crystal  space group  functional  energy above hull [meV/atom]  cohesive energy [eV/atom]  density [g/cm³]
C2H8Mn2N2Se2  Pbca  r2SCAN+rVV10  59  3.91  2.86